DFT results

With r2SCAN+rVV10, we obtain for the reaction O-H* + SiHMe(OEt)2 → O-SiHMe(OEt)* + EtOH (first ligand exchange) on SiO2(101) (α-cristobalite, 4.9 single silanols/nm²) (1.63 nm² cell) a final-state Si–O bond length (new bond) of 1.62 Å.
With r2SCAN+rVV10, we obtain for a vacuum-separated HfO2 (101) slab containing 6 cation planes and constructed from the non-centrosymmetric orthorhombic structure (space group Pca2_1) (polar axis c, with 3 H2O taken up on each face and 1 × (H⁺ taken off on the positive face and H⁺ added on the negative face) per 36 Å² cell) (remark: not checked against measurements; the bare film is only metastable; sensitive to the arrangement of H) an IE shift vs. bare film (from bulk E_v, avg. of both faces) of -1.25 eV.
With PBEsol, we obtain for Co_Ta at the 1/2⟨111⟩ edge dislocation in cubic Ta (Im-3m) (Burgers vector 1/2⟨111⟩, line along ⟨112⟩, glide plane (110), one defect per 8.0 Å of line) (remark: the same calculation in r2SCAN missed its lab check) a defect–dislocation binding energy, positive for attraction of 0.90 eV.
With harmonic transition-state theory on r2SCAN+rVV10//rev-vdW-DF2, we obtain for the reaction Ti(CH3)2Cp2* → Ti(CH2)(CH3)Cp2* + H* on Si-terminated C54-TiSi2(111) precovered with 13.2 H per nm² (1.82 nm² cell) (remark: the same calculation in rev-vdW-DF2 missed its lab check on clean surfaces' barriers; the surface itself rearranges; the layer rearranges into a lower form than its reference; the layer has a lower arrangement that the search missed; the barrier may be too high, as the path starts above the reactants' lowest state; counts from the reactant's rearranged layer; the top may be too high, as its layer is in a higher form than the reactant's; the search may have missed a lower arrangement of the layer; may include a further rebuilding of the surface; only an estimate, as no saddle converged; may be too fast, as any rise to the separated fragments isn't counted) a log10 k_fwd (s⁻¹) at 200 °C of -8.9, a log10 k_fwd (s⁻¹) at 300 °C of -5.2 and a log10 k_fwd (s⁻¹) at 400 °C of -2.5.
Calculations on the band of the C-O stretch of CO bonded to Ni (one mode per cell) at the reacting site after the step Ni(CO)4 → Ni(CO)3* + CO* on pristine Rh(111) slab (1.0 nm² cell) with PBEsol (remark: not checked against measurements; the product may have lower forms) yield an IR band intensity per simulation cell (electric field along the surface normal) of 430 km/mol.
With r2SCAN+rVV10, we obtain for the reaction InCH3(g) + H* → InH(CH3)* (insertion in a surface bond) at a surface N atom on H-covered AlN(000-1) (H on three top atoms in four, 1.00 nm² cell) (remark: its k-points omit Γ, so the gap may be too wide) a theoretical electronic gap of the thin slab model with its surface states prior to the reaction step of 3.58 eV, a theoretical electronic gap of the thin slab model with its surface states in the TS structure of 2.23 eV and a theoretical band gap of the thin slab with adsorbed products (surface states included) of 3.75 eV.
Calculations on a Ga vacancy near the interface of SiO2 on the polar faces of GaN (0.6 Å into the GaN from interface 1, the Ga face, (0001), of GaN against SiO2, at a site bonded to 3 N + 1 O) with HISS (remark: one site in one model; a metastable level in HSE06; includes a wider rearrangement of the stack; the carrier is trapped on other atoms nearby; the same calculation in HSE06 missed its lab check) yield an ε(+2/+1) − E_VBM, GaN of 1.06 eV and an ε(+1/0) − E_VBM, GaN of 3.56 eV.
With r2SCAN+rVV10, we obtain for wurtzite Al0.67Sc0.33N with 8.33% Ca and 8.33% Ti on the cation sublattice (stress-free, one quasi-random Al24Sc16Ti4Ca4N48 cell, uniform polarization reversal through the layered hexagonal structure) (remark: not checked against measurements) a barrier height for polarization switching of 58.3 meV per formula unit, an energy of the switched state referenced to the as-built state, dopants staying on the same sites of 20.9 meV per formula unit and a spontaneous polarization P_s (half the switched charge along c) of 97.2 μC cm⁻².
With r2SCAN, we obtain for an O atom (bonded to 1 Ga and 2 Zn; 2.76 Å from the defect) at an O vacancy (charge +2; the missing O was bonded to 2 Ga and 1 Zn; nearest metals Ga at 2.1 Å, Zn at 2.6 Å, Zn at 3.0 Å, Ga at 3.3 Å and Zn at 3.4 Å) in amorphous ternary oxide containing gallium and zinc in a mole ratio of 1 to 5 (remark: not checked against measurements; a learned potential made the glass; without the cell's charged background, about 0.2 eV higher per unit of positive charge; with the core hole its sign may differ) an O 1s binding energy shift without final-state effects, relative to the O average in the defect-free film of 0.53 eV and an O 1s binding energy shift without final-state effects, relative to the same atom in the absence of the defect of 0.71 eV.
Calculations on the reaction NH3(g) → NH2* + H* (dissociative adsorption; NH2 goes to the In atom and H to the N atom) at two top atoms that face each other across a trough (bare In and bare N) on clean InN (10-10) (1.61 nm² cell) with rev-vdW-DF2//r2SCAN+rVV10 (remark: r2SCAN+rVV10 missed its lab check on barriers) yield an activation barrier relative to the adsorbed state of 0.13 eV, an apparent activation energy (TS relative to the separated reactants) of -1.20 eV and an activation energy for the back reaction of 0.29 eV.
With RPBE//rev-vdW-DF2, we obtain for HBr* decomposition into Br* and H* on the Si-terminated (112) surface of the tetragonal polymorph of MoSi2 precovered with 6.5 Br atoms per nm² (1.24 nm² cell) (remark: the surface itself rearranges; the layer has a lower arrangement that the search missed) an activation barrier relative to the adsorbed reactant of 1.00 eV.
Calculations on CH3OH* dissociation to CH3O* + H* on CO/Ru(10-15) with 8.9 CO species/nm² (1.35 nm² cell) with rev-vdW-DF2 (remark: not checked against measurements; the layer rearranges into a higher form than its reference, and a lower one may exist; the search may have missed a lower arrangement of the layer) yield a ΔE_rxn (species adsorbed separately) of -0.36 eV.